DFT results

## one H2O molecule on free-standing monolayer h-BN with a triangular 16-atom hole (ten B and six N) whose 12 rim atoms are replaced by O, the relaxed defect's two sides differ, and one is called the upper
HSE06-D3(BJ) on r²SCAN+rVV10 geometries results
remark: r2SCAN+rVV10 missed its lab check on the few such cases measured; partly strain, at r2SCAN+rVV10's lattice constant
upper-side well-to-transition-state barrier for passage through the sheet: 0.026 eV
overall permeation barrier measured from the well inside the opening: 0.030 eV